First-principles data

Compound & Symmetry & Case & Theory & Result \\
\hline
AgCuIn2S4 & I-42m & - & DFT-HSE06 & conduction-band effective mass 0.14 m₀ \\
CaRuN & P4$_2$/mmc & - & r2SCAN+SOC & atomic volume 15.8 Å3/atom \\
Sc$_2$YAl$_2$N$_5$ & R$\bar{3}$m & - & DFT-r2SCAN & atomic volume 10.8 Å3/atom \\
B2 TiCo & Pm-3m & +1% biaxial strain in the (110) plane & DFT-r2SCAN & net spin moment 0.43 μ_B/atom \\